According to DFT (r2SCAN), MgFeNi₄O₈ [F-43m] has a magnetic moment per atom of 0.00 μB per atom.
According to DFT (LDA), Si₂GeSn [P-4m2] ((001) biaxial strain, ε∥ = +2%, ε⊥ = 0) (remark: without LO-TO splitting) has a maximum zone-center phonon frequency (no LO-TO splitting) of 361 cm⁻¹.
According to DFT-PBE, hafnium germanate (HfGeO₄) [Cmmm] (keeping the TiGeO₄ lattice) has an average electronic part of the relative permittivity of 4.468 and a static refractive index n(0) averaged over directions of 2.114.
According to DFT-PBE, Al₂PSb [R3m] ((0001) biaxial strain, ε = -0.8%) has an elastic strain energy of 1.390 meV atom⁻¹ and an average in-plane stress (tensile positive) of -1.112 GPa.
At the SevenNet-l3i5 (machine-learned potential) level, Mg6CdZnO8 [P4/mmm] (-2% uniaxial strain along [001]) shows a cell volume per atom of 10.3 A^3/atom.
According to CHGNet 0.3.0 (machine-learned potential), PdNiGeSi [Pmn2₁] ((001) biaxial strain, ε = -0.8%) has an elastic strain energy of 0.337 meV atom⁻¹ and an average in-plane stress (tensile positive) of -0.386 GPa.
According to DFT (r2SCAN), TaWO₄ [Pmmm] (remark: doubtful: the average over energy may be far from the value at the Fermi level itself, and can even change the other way) has an electronic DOS in a window of about ±0.4 eV centered on the Fermi energy of 0.366 states/eV per atom.
At the EAM (force field) level, antifluorite dimagnesium plumbide (+3% uniaxial deformation along [001], cell otherwise fixed) (remark: without LO-TO splitting) shows a maximum zone-center phonon frequency (no LO-TO splitting) of 151 cm⁻¹.